Simulation summary

formula & system & method & remark & mean anion shift relative to the cation sublattice [Å] & average dynamical charge per anion along the switching path [e] \\
\hline
erbium-doped Hf0.5Zr0.5O2 in the polar Pca2_1 phase, Er on 6.25% of cation sites with compensating V_O on 1.56% of O sites & biaxially strained (0%) (111) film, single Hf15Zr15Er2O63 SQS, coherent polarization reversal through the tetragonal structure & r2SCAN+rVV10 & - & 0.537 & -1.96 \\
ZrO2:(Y,V) in the polar Pca2₁ phase, on 9.38% and 9.38% of cation sites respectively & mechanically free, single SQS configuration Zr26Y3V3O64, uniform polarization flip, spacer layers turn polar and polar layers turn into spacers & r2SCAN+rVV10 & the polar phase is strongly distorted & 0.415 & -1.98 \\
ferroelectric Pca21-phase Hf0.5Zr0.5O2 with uncompensated V_O (1.56% of O sites) & biaxially strained (0%) (001) film, single Hf16Zr16O63 SQS, coherent polarization reversal, O-crossing path through Pbcm (cation planes traversed) & r2SCAN+rVV10 & - & 0.692 & -2.03 \\
polar orthorhombic (Pca21) HfO2 with In on 6.25% of the cation sites and compensating vacancies on 1.56% of the O sites & (001) film at +2% biaxial strain, one quasi-random Hf30In2O63 cell, uniform polarization reversal with the polar and spacer layers swapping roles & r2SCAN+rVV10 & - & 0.512 & -1.86 \\
wurtzite Al0.75Sc0.25N with Zn on 2.08% of the cation sites and Zr on 2.08% of the cation sites & stress-free, one quasi-random Al34Sc12ZrZnN48 cell, uniform polarization reversal through the layered hexagonal structure & r2SCAN+rVV10 & - & 1.091 & -3.00 \\
Mg-Ti co-doped wurtzite GaN with 16.7% Mg and 16.7% Ti on the cation sites & film orientation (0001), biaxial strain 0%, one Ga32Mg8Ti8N48 SQS, switching path: uniform, via layered hexagonal & r2SCAN+rVV10 & - & 1.235 & -3.01 \\
polar orthorhombic (Pca21) HfO2 with Ce on 6.25% of the cation sites & (001) film at +3% biaxial strain, one quasi-random Hf30Ce2O64 cell, uniform polarization reversal with the polar and spacer layers swapping roles & r2SCAN+rVV10 & - & 0.479 & -1.80 \\
polar orthorhombic Hf0.5Zr0.5O2 (space group 29) with a cation-site Ce fraction of 12.5% & biaxially strained (0%) (111) film, single Hf14Zr14Ce4O64 SQS, coherent polarization reversal, O-crossing path through Pbcm (cation planes traversed) & r2SCAN+rVV10 & - & 0.748 & -2.04 \\
ZrO2:(Zn,W) in the polar Pca2₁ phase, on 3.12% and 3.12% of cation sites respectively & σ = 0, Zr30ZnWO64 SQS (one configuration), homogeneous P reversal through P4_2/nmc & r2SCAN+rVV10 & - & 0.563 & -1.98 \\
Ti-substituted wurtzite ZnO (cation-site fraction 4.17%) with compensating cation vacancies (cation-site fraction 4.17%) & zero stress, single Zn44Ti2O48 SQS, homogeneous polarization switching via the nonpolar h-BN-like phase & r2SCAN+rVV10 & - & 1.231 & -2.00 \\
Hf0.5Zr0.5O2:(Al,Ta) in the polar Pca2₁ phase, on 6.25% and 6.25% of cation sites respectively & biaxially strained (0%) (001) film, single Hf14Zr14Al2Ta2O64 SQS, coherent polarization reversal, O-crossing path through Pbcm (cation planes traversed) & r2SCAN+rVV10 & - & 0.756 & -2.03 \\
calcium-doped HfO2 in the polar Pca2_1 phase, Ca on 6.25% of cation sites with compensating V_O on 3.12% of O sites & biaxially strained (-2%) (111) film, single Hf30Ca2O62 SQS, coherent polarization reversal by exchange of the polar and nonpolar spacer layers & r2SCAN+rVV10 & - & 0.540 & -1.96 \\